CsCl-type FeSi / vdW-DF2 / D(E) averaged from about 0.4 eV below to about 0.4 eV above E_F: 0.459 states/eV per atom
Sr2Au3Ga6 in P31m, neutral point defect V(Ga) (3-fold site), 33-atom supercell / GGA-PBEsol / D(E) averaged from about 0.4 eV below to about 0.4 eV above E_F: 0.409 states/eV per atom
Ta9VMo6 in P4mm, middle dopant pair / GGA-PBEsol / D(E) averaged from about 0.4 eV below to about 0.4 eV above E_F: 0.893 states/eV per atom / energy of the pair relative to the two isolated defects: -0.028 eV
B8 AlP, point defect Se(P), site fraction 1/18 / M06-SX (remark: doubtful) / D(E) averaged from about 0.4 eV below to about 0.4 eV above E_F: 0.038 states/eV per atom
KLi6IrO6 in R-3m, neutral point defect V(O), 28-atom supercell / PBEsol+SOC / D(E) averaged from about 0.4 eV below to about 0.4 eV above E_F: 0.321 states/eV per atom / total spin moment per cell: 1.679 Bohr magnetons / largest on-site spin moment: 0.817 Bohr magnetons / largest absolute orbital contribution to an atom's magnetic moment: 0.457 Bohr magnetons
Pd5InGe in P4/mmm, point defect Li(Pd) (12-fold site), site fraction 1/20 / HSE / D(E) averaged from about 0.4 eV below to about 0.4 eV above E_F: 0.201 states/eV per atom
Pt13Ag3 in Amm2 / GGA-PBEsol / D(E) averaged from about 0.4 eV below to about 0.4 eV above E_F: 1.219 states/eV per atom
NbCoP in P31m, neutral point defect V(P) (9-fold site), 27-atom supercell / r²SCAN / D(E) averaged from about 0.4 eV below to about 0.4 eV above E_F: 0.648 states/eV per atom